Computed values

the reaction Rh(Me-amd)(CO)2* → Rh(CH3NC(CH3)NCH2)(CO)2* + H* on Rh(111) precovered with 5.7 NH per nm², 1.57 nm² cell, Me-amd: N,N'-dimethylacetamidinate by harmonic transition-state theory on r2SCAN+rVV10//rev-vdW-DF2 (remark: the same calculation in rev-vdW-DF2 missed its lab check on clean surfaces' barriers; the slab's lower magnetic state isn't used; may be too fast, as any rise to the separated fragments isn't counted) -> base-10 logarithm of the forward reaction rate constant in s⁻¹ at 200 °C 5.9, base-10 logarithm of the forward reaction rate constant in s⁻¹ at 300 °C 6.8, base-10 logarithm of the forward reaction rate constant in s⁻¹ at 400 °C 7.4, log10 of the unblocked reaction probability per gas-surface encounter at 300 °C (no blocking by the layer) 0.0
the reaction RuH2(PF3)* → RuH(PF3)* + H* on Al/Ru-terminated RuAl(110) by harmonic transition-state theory on r2SCAN+rVV10//rev-vdW-DF2 (remark: the same calculation in rev-vdW-DF2 missed its lab check on barriers; a ligand is bound by another atom than usual; the energy of spin polarization is rev-vdW-DF2's; the slab's lower magnetic state isn't used) -> base-10 logarithm of the forward reaction rate constant in s⁻¹ at 200 °C 12.2, base-10 logarithm of the forward reaction rate constant in s⁻¹ at 300 °C 12.4, base-10 logarithm of the forward reaction rate constant in s⁻¹ at 400 °C 12.6, log10 of the backward rate constant in site⁻¹ s⁻¹ at 300 °C and unit coverages 8.6
*SiHF2 → *SiHF + *F over Ir(100) by harmonic transition-state theory on RPBE//rev-vdW-DF2 (remark: only an estimate, as no saddle converged; further bonds break past the saddle) -> base-10 logarithm of the forward reaction rate constant in s⁻¹ at 200 °C 3.8, base-10 logarithm of the forward reaction rate constant in s⁻¹ at 300 °C 5.4, base-10 logarithm of the forward reaction rate constant in s⁻¹ at 400 °C 6.5, log10 of the backward rate constant in site⁻¹ s⁻¹ at 300 °C and unit coverages 12.6
the reaction CH3NCH* → CH2NCH* + H* on Al/Cu-terminated η2-CuAl(001) (axes b < c < a) by harmonic transition-state theory on RPBE//rev-vdW-DF2 (remark: the barrier may be too low, as DFT didn't follow the whole path) -> base-10 logarithm of the forward reaction rate constant in s⁻¹ at 200 °C -0.2, base-10 logarithm of the forward reaction rate constant in s⁻¹ at 300 °C 2.0, base-10 logarithm of the forward reaction rate constant in s⁻¹ at 400 °C 3.5, log10 of the backward rate constant in site⁻¹ s⁻¹ at 300 °C and unit coverages 6.7
decomposition of surface-bound MoO2I2 to surface-bound MoO2I and I on Mo(110) already carrying 5.3 I adatoms per nm², simulation cell of 1.12 nm² in the surface plane by harmonic transition-state theory on RPBE//rev-vdW-DF2 (remark: the layer rearranges into a higher form than its reference, and a lower one may exist; no saddle, and the path may rise further; may be too fast, as any rise to the separated fragments isn't counted) -> base-10 logarithm of the forward reaction rate constant in s⁻¹ at 200 °C 7.1, base-10 logarithm of the forward reaction rate constant in s⁻¹ at 300 °C 8.1, base-10 logarithm of the forward reaction rate constant in s⁻¹ at 400 °C 8.7, log10 of the unblocked reaction probability per gas-surface encounter at 300 °C (no blocking by the layer) -8.2
fragmentation of adsorbed SiH2I2 into adsorbed SiHI2 and one hydrogen adatom on the Si-terminated (111) face of C54 TiSi2 precovered with bromine at an areal density of 8.8 atoms/nm², simulation cell of 1.36 nm² in the surface plane by harmonic transition-state theory on r2SCAN+rVV10//rev-vdW-DF2 (remark: the same calculation in rev-vdW-DF2 missed its lab check on clean surfaces' barriers; the surface itself rearranges; the layer rearranges into a lower form than its reference; the layer has a lower arrangement that the search missed; the barrier may be too high, as the path starts above the reactants' lowest state; counts from the reactant's rearranged layer; the top may be too high, as its layer is in a higher form than the reactant's; the search may have missed a lower arrangement of the layer; may include a further rebuilding of the surface; the layer is metastable) -> base-10 logarithm of the forward reaction rate constant in s⁻¹ at 200 °C -10.3, base-10 logarithm of the forward reaction rate constant in s⁻¹ at 300 °C -6.3, base-10 logarithm of the forward reaction rate constant in s⁻¹ at 400 °C -3.4
H loss from N(CH3)2* to give CH3NCH2* and H* on the Si-terminated (10-12) facet of TaSi2 already carrying 11.8 Si adatoms per nm², simulation cell of 1.53 nm² in the surface plane by harmonic transition-state theory on RPBE//rev-vdW-DF2 -> base-10 logarithm of the forward reaction rate constant in s⁻¹ at 200 °C -3.2, base-10 logarithm of the forward reaction rate constant in s⁻¹ at 300 °C -0.5, base-10 logarithm of the forward reaction rate constant in s⁻¹ at 400 °C 1.5, log10 of the backward rate constant in site⁻¹ s⁻¹ at 300 °C and unit coverages -1.3
reaction Ni(dmap)2* → Ni(CH3N(CH3)CH2C(CH3)O)(dmap)* + H* on Al/Ni-terminated NiAl(110) precovered with 1.8 dmap per nm², 1.64 nm² cell, dmap: 1-dimethylamino-2-propoxide by harmonic transition-state theory on optB88-vdW//rev-vdW-DF2 (remark: the same calculation in rev-vdW-DF2 missed its lab check on clean surfaces' barriers; the barrier may be too high, as the path starts above the reactants' lowest state; the layer rearranges into a higher form than its reference, and a lower one may exist; the search may have missed a lower arrangement of the layer; may be too fast, as any rise to the separated fragments isn't counted) -> base-10 logarithm of the forward reaction rate constant in s⁻¹ at 200 °C -2.0, base-10 logarithm of the forward reaction rate constant in s⁻¹ at 300 °C 0.6, base-10 logarithm of the forward reaction rate constant in s⁻¹ at 400 °C 2.5, log10 of the unblocked reaction probability per gas-surface encounter at 300 °C (no blocking by the layer) -8.3
*CH3OH → *CH3O + *H on Ru(0001) predosed with fluorine to 11.8 atoms nm⁻², simulation cell of 1.02 nm² in the surface plane by harmonic transition-state theory on rev-vdW-DF2 (remark: this method missed its lab check on clean surfaces' barriers; the barrier may be too high, as the path starts above the reactants' lowest state) -> base-10 logarithm of the forward reaction rate constant in s⁻¹ at 200 °C -5.9, base-10 logarithm of the forward reaction rate constant in s⁻¹ at 300 °C -2.5, base-10 logarithm of the forward reaction rate constant in s⁻¹ at 400 °C 0.0, log10 of the backward rate constant in site⁻¹ s⁻¹ at 300 °C and unit coverages 4.7, log10 of the unblocked reaction probability per gas-surface encounter at 300 °C (no blocking by the layer) -7.6
the reaction SiI2OCH3* → CH3O* + SiI2* on Si-terminated ZrSi2(021) (axes c < a < b) by harmonic transition-state theory on r2SCAN+rVV10//rev-vdW-DF2 (remark: the same calculation in rev-vdW-DF2 missed its lab check on barriers; a lower path, on which other bonds change too, may exist) -> base-10 logarithm of the forward reaction rate constant in s⁻¹ at 200 °C 1.8, base-10 logarithm of the forward reaction rate constant in s⁻¹ at 300 °C 3.7, base-10 logarithm of the forward reaction rate constant in s⁻¹ at 400 °C 5.1, log10 of the backward rate constant in site⁻¹ s⁻¹ at 300 °C and unit coverages 0.4
AlCl2F* → AlCl2* + F* on Al/Ir-terminated IrAl(110) with 11.7 F/nm² preadsorbed, simulation cell of 1.02 nm² in the surface plane by harmonic transition-state theory on optB88-vdW//rev-vdW-DF2 (remark: the same calculation in rev-vdW-DF2 missed its lab check on clean surfaces' barriers; the surface itself rearranges; an adsorbed state may be short-lived; the layer has a lower arrangement that the search missed; the layer rearranges into a higher form than its reference, and a lower one may exist; may include a further rebuilding of the surface; only an estimate, as no saddle converged; may be too fast, as any rise to the separated fragments isn't counted) -> base-10 logarithm of the forward reaction rate constant in s⁻¹ at 200 °C -3.1, base-10 logarithm of the forward reaction rate constant in s⁻¹ at 300 °C -0.2, base-10 logarithm of the forward reaction rate constant in s⁻¹ at 400 °C 1.8
elementary step SiIOH* + * → OH* + SiI* on tetragonal MoSi2(112) with Si termination by harmonic transition-state theory on r2SCAN+rVV10//rev-vdW-DF2 (remark: the same calculation in rev-vdW-DF2 missed its lab check on barriers) -> base-10 logarithm of the forward reaction rate constant in s⁻¹ at 200 °C 7.6, base-10 logarithm of the forward reaction rate constant in s⁻¹ at 300 °C 8.5, base-10 logarithm of the forward reaction rate constant in s⁻¹ at 400 °C 9.0
reaction AlCl3F* → AlCl3* + F* on Al-terminated Al3Ta(110) precovered with 8.6 F per nm², simulation cell of 1.4 nm² in the surface plane by harmonic transition-state theory on optB88-vdW//rev-vdW-DF2 (remark: the same calculation in rev-vdW-DF2 missed its lab check on clean surfaces' barriers; the surface itself rearranges; an adsorbed state may be short-lived; only an estimate, as no saddle converged; may be too fast, as any rise to the separated fragments isn't counted) -> base-10 logarithm of the forward reaction rate constant in s⁻¹ at 200 °C -6.4, base-10 logarithm of the forward reaction rate constant in s⁻¹ at 300 °C -2.9, base-10 logarithm of the forward reaction rate constant in s⁻¹ at 400 °C -0.5
the reaction SiI3N(C(CH3)(NCH3))(CH3)* → SiI2N(C(CH3)(NCH3))(CH3)* + I* on Ni/Si-terminated NiSi(010) (axes b < a < c) by harmonic transition-state theory on r2SCAN+rVV10//rev-vdW-DF2 (remark: the same calculation in rev-vdW-DF2 missed its lab check on barriers; a lower, chelated state may have been missed) -> base-10 logarithm of the forward reaction rate constant in s⁻¹ at 200 °C 10.2, base-10 logarithm of the forward reaction rate constant in s⁻¹ at 300 °C 10.7, base-10 logarithm of the forward reaction rate constant in s⁻¹ at 400 °C 11.1
the reaction RhCl(CO)2* → RhCl(CO)* + CO* on Al/Rh-terminated RhAl(110) precovered with 5.9 Cl per nm², 1.01 nm² cell by harmonic transition-state theory on rev-vdW-DF2 (remark: this method missed its lab check on clean surfaces' barriers; an adsorbed state may be short-lived; may be too fast, as any rise to the separated fragments isn't counted) -> base-10 logarithm of the forward reaction rate constant in s⁻¹ at 200 °C 4.7, base-10 logarithm of the forward reaction rate constant in s⁻¹ at 300 °C 6.0, base-10 logarithm of the forward reaction rate constant in s⁻¹ at 400 °C 6.9
*CCHCHCHO → *CCHCHCO + *H over Pt(111) by harmonic transition-state theory on optB88-vdW//rev-vdW-DF2 (remark: the same calculation in rev-vdW-DF2 missed its lab check on barriers) -> base-10 logarithm of the forward reaction rate constant in s⁻¹ at 200 °C 9.0, base-10 logarithm of the forward reaction rate constant in s⁻¹ at 300 °C 9.8, base-10 logarithm of the forward reaction rate constant in s⁻¹ at 400 °C 10.3, log10 of the backward rate constant in site⁻¹ s⁻¹ at 300 °C and unit coverages 3.5